[DFT-r2SCAN] Ta3Nb5P8 in Amm2, neutral P vacancy (site 3 of 6), 32-atom cell, from the pure elements: defect formation energy = 4.29 eV